1. WSnSe4 in P-6m2, on the lattice of WSnS4: DFT-LDA average DOS within approximately ±0.2 eV of the Fermi level 0.397 states/eV per atom
2. ZnCdGa4O8 in F-43m, ε_biax = -1.5% in the (001) plane: SevenNet-l3i5 (machine-learned potential) cell volume per atom 11.3 Å^3/atom